According to DFT-PBEsol, GeMg2Mn2Si (space group Imma, orthorhombic) (remark: not the ground state) has an excess enthalpy over a mechanical mixture of P4/nmm MgMnSi and P4/nmm MgMnGe of 1.856 meV/atom, a ν_H of 0.262, a speed of sound (longitudinal, polycrystalline) of 6.024 km/s, a v_t (polycrystal) of 3.421 km/s and a θ_D from elastic constants of 454.9 K.